Simulation summary

According to HSE06, magnesium at the indium position in In2MnTeO8 (No. 65) (substitution level 1/4) (remark: doubtful: it includes the strain energy of another functional's geometry) has a substitution energy of -0.45 eV.